First-principles data

Task: estimate the PBE result for a (110) slab of roquesite (copper indium disulfide) (slab thickness = 5.9 Å).
Answer: ionization energy 5.2 eV
In experiments on CuInS2 (I-42d), the ionisation energy is 5.05 eV.